Computed values

## Cl substituting for Cu at the (211) twin boundary in θ-CuAl2, 1.36 at/nm² of solute
DFT-r2SCAN results
remark: not checked against measurements; may include another fault beside the boundary
segregation energy from the same sort of site in bulk CuAl₂ (negative if bound) at the most stable site: -1.10 eV